Calculations on ordered AlP₀.₂₅Sb₀.₇₅ in Pmm2 (+2% biaxial strain in the (001) plane, other dimensions held) with PBEsol yield a theoretical band-gap energy of 0.57 eV.

Calculations on Ti₂HfPb₃O₉ in P4/mmm with PBEsol yield a theoretical band-gap energy of 1.60 eV.